First-principles data

According to rev-vdW-DF2, the band of the symmetric C-H stretch of CH3 bonded to N (one mode per cell) at the reacting site after the step SiMe3(NMe2) → SiMe3* + NMe2* on Al(111) (clean) (lateral cell size 1.1 nm²) (remark: the product may have lower forms) has a mean bond length ⟨r⟩ of the stretching bonds of 1.113 Å. At the rev-vdW-DF2 level, the band of the antisymmetric Mo-O stretch of O bonded to three Mo (the lower in wavenumber of 2 such; one mode per cell) at the reacting site after the step OH* → O* + H* (earlier: OH is adsorbed alone) on Mo(110) (clean) (lateral cell size 1.1 nm²) (remark: the product may have lower forms) shows a mean bond length ⟨r⟩ of the stretching bonds of 2.059 Å. At the r2SCAN+rVV10 level, the band of the symmetric Ir-N stretch of N bonded to two C and two Ir (mixed with the torsion of CH3 bonded to N; motion of the slab's own bonds; one mode per cell) at the reacting site after the step SiMe3* → SiMe2* + Me* (earlier: SiMe3(NMe2) dissociates at its bond to NMe2) on bare Ir(111) (1.0 nm² cell) (remark: the product may have lower forms) shows a mean bond length ⟨r⟩ of the stretching bonds of 2.127 Å, a Cartesian interatomic force constant along the bond of 5.3 eV/Å² and a contribution of the assigned motion to the band of 41 %. According to rev-vdW-DF2, the band of the Si-O stretch of OH bonded to Hf and Si (one mode per cell) at the reacting site before the step O-HfBr3* + NH3 → O-HfBr2(NH2)* + HBr (earlier: HfBr4 binds at O-H and loses Br as HBr) on hydroxylated (101) face of α-cristobalite SiO$_2$ with 4.9 OH nm⁻² present as single silanols (lateral cell size 1.6 nm²) has a mean bond length ⟨r⟩ of the stretching bonds of 1.689 Å. According to rev-vdW-DF2, the band of the O-H stretch of hydrogen-bonded OH bonded to two La (one mode per cell) at the reacting site before the step O-H* + MoO2Cl2 → O-MoO2Cl* + HCl on hydroxylated h-La$_2$O$_3$(0001) (10.0 OH nm⁻²) (lateral cell size 1.2 nm²) (remark: one of several forms of this termination) has a mean bond length ⟨r⟩ of the stretching bonds of 0.980 Å. According to r2SCAN+rVV10, the band of the O-H stretch of hydrogen-bonded OH bonded to two Al (the higher in wavenumber of 2 such; 2 modes per cell) at the reacting site after the step O-H* + MoOCl4 → O-MoOCl3* + HCl on hydroxylated alpha-Al$_2$O$_3$ (0001) carrying 15.3 × 10¹⁴ bridging OH/cm² (lateral cell size 1.4 nm²) (remark: the product may have lower forms) has a mean bond length ⟨r⟩ of the stretching bonds of 0.963 Å, a Cartesian interatomic force constant along the bond of 47.2 eV/Å² and a H···Cl/O hydrogen-bond distance of 2.08 Å. At the r2SCAN+rVV10 level, the band of the P-Zn stretch of Zn bonded to C and P (mixed with the motion of the slab's own bonds; one mode per cell) at the reacting site after the step Zn(CH3)2(g) + H* → ZnCH3* + CH4(g) (at a surface P atom; with one H on each dimer) on In$_{0.5}$Ga$_{0.5}$P(001)(2×2)-H (lateral cell size 1.3 nm²) (remark: the product may have lower forms) shows a mean bond length ⟨r⟩ of the stretching bonds of 2.251 Å, a Cartesian interatomic force constant along the bond of 9.3 eV/Å² and a contribution of the assigned motion to the band of 63 %. According to r2SCAN+rVV10, the band of the antisymmetric Zn-O stretch of O bonded to Hf and two Zn (one mode per cell) at the reacting site before the step O-H* + O-HfCl3* → (O)2HfCl2* + HCl (earlier: HfCl4 binds at O-H and loses Cl as HCl) on amorphous InGaZnO4 with 6.9 OH per nm² (1.2 nm² cell) (remark: one small patch, and a learned potential made the glass) has a mean bond length ⟨r⟩ of the stretching bonds of 1.970 Å and a Cartesian interatomic force constant along the bond of 5.5 eV/Å². According to DFT-PBEsol, the band of the Ge-Si stretch of SiH3 bonded to Ge (one mode per cell) at the reacting site after the step SiH4(g) → SiH3* + H* (at neighbouring atoms of two dimers in one row (bare Si and bare Ge)) on bare silicon (001) surface with a 2×1 reconstruction (lateral cell size 2.4 nm²) (remark: the product may have lower forms) has a mean bond length ⟨r⟩ of the stretching bonds of 2.375 Å. According to DFT-PBEsol, the band of the Si-O stretch of OH bonded to Si (the lower in wavenumber of 2 such; 10 modes per cell) at the reacting site before the step O-H* + HfCl4 → O-HfCl3* + HCl on 4H-SiC(0001), with one OH on each top Si atom (1.0 nm² cell) (remark: an idealized termination) has a mean bond length ⟨r⟩ of the stretching bonds of 1.665 Å. At the rev-vdW-DF2 level, the band of the antisymmetric N-H stretch of weakly hydrogen-bonded NH2 bonded to Hf and Si (one mode per cell) at the reacting site before the step N-HfCl2(NH2)* + NH3 → N-HfCl(NH2)2* + HCl (earlier: HfCl4 binds at N-H and loses Cl as HCl, then NH3 replaces the grafted group's Cl with NH2, releasing HCl) on (0001) face of beta-Si$_3$N$_4$ carrying 6.0 NH$_2$ sites and 6.0 NH sites per nm² (lateral cell size 1.5 nm²) shows a mean bond length ⟨r⟩ of the stretching bonds of 1.022 Å. According to r2SCAN+rVV10, the band of the symmetric C-H stretch of CH3 bonded to N (the higher in wavenumber of 2 such; 2 modes per cell) at the reacting site after the step SiMe2(NMe2)2 → SiMe2(NMe2)* + NMe2* on bare monoclinic HfO2(-111) (1.3 nm² cell) (remark: the product may have lower forms) has a mean bond length ⟨r⟩ of the stretching bonds of 1.097 Å and a Cartesian interatomic force constant along the bond of 28.8 eV/Å². According to r2SCAN+rVV10, the band of the C-H stretch of CH bonded to three C (5 modes per cell) at the reacting site before the step C-H* + Hf(NMe2)4 → C-Hf(NMe2)3* + HNMe2 on diamond(111) with 1 ML of H (one on each surface C atom) (lateral cell size 0.9 nm²) has a mean bond length ⟨r⟩ of the stretching bonds of 1.106 Å and a Cartesian interatomic force constant along the bond of 26.5 eV/Å². According to r2SCAN+rVV10, the band of the C-H stretch of CH bonded to two C (2 modes per cell) at the reacting site after the step aniline → NHPh* + H* (aniline dissociates at a bond to H) on bare Co(0001) (0.8 nm² cell) (remark: the product may have lower forms) has a mean bond length ⟨r⟩ of the stretching bonds of 1.093 Å and a Cartesian interatomic force constant along the bond of 30.5 eV/Å². At the r2SCAN+rVV10 level, the band of the symmetric Ru-C stretch of CH bonded to two C and Ru (mixed with the symmetric W-Ru stretch of Ru bonded to five C and four W; one mode per cell) at the reacting site after the step RuCp2 → Ru(C5H5)* + C5H5* on W(110) (clean) (lateral cell size 1.1 nm²) (remark: the product may have lower forms) shows a mean bond length ⟨r⟩ of the stretching bonds of 2.319 Å, a Cartesian interatomic force constant along the bond of 3.2 eV/Å² and a contribution of the assigned motion to the band of 64 %. At the r2SCAN+rVV10 level, the band of the Al-C stretch of CH3 bonded to Al and Ru (mixed with the Al-O stretch of O bonded to Al and three Ru; the higher in wavenumber of 2 such; one mode per cell) at the reacting site after the step AlMe3 → AlMe2* + Me* on O/Ru(0001) at θ = 1/4 ML, hcp hollow sites, (2×2) (lateral cell size 1.0 nm²) (remark: the product may have lower forms) shows a mean bond length ⟨r⟩ of the stretching bonds of 1.989 Å, a Cartesian interatomic force constant along the bond of 8.8 eV/Å² and a contribution of the assigned motion to the band of 51 %. According to DFT-PBEsol, the band of the Ge-Si stretch of Si bonded to three C and Ge (mixed with the motion of the slab's own bonds; one mode per cell) at the reacting site after the step SiMe3(NMe2) → SiMe3* + NMe2* on bare buckled-dimer Ge(100)-p(2×2) surface (lateral cell size 1.3 nm²) (remark: the product may have lower forms) has a mean bond length ⟨r⟩ of the stretching bonds of 2.403 Å. According to rev-vdW-DF2, the band of the Mo-O stretch of O bonded to Mo (one mode per cell) at the reacting site after the step MoOCl4 → MoOCl3* + Cl* on bare Cu(111) (0.9 nm² cell) (remark: the product may have lower forms) has a mean bond length ⟨r⟩ of the stretching bonds of 1.678 Å. According to DFT-PBEsol, the band of the antisymmetric C-H stretch of CH3 bonded to N (mixed with the C-H stretch of CH3 bonded to Si; the lower in wavenumber of 2 such; 2 modes per cell) at the reacting site after the step SiMe3(NMe2) → SiMe3* + NMe2* on bare β-Ga2O3(010) (1.4 nm² cell) (remark: the product may have lower forms) has a mean bond length ⟨r⟩ of the stretching bonds of 1.105 Å.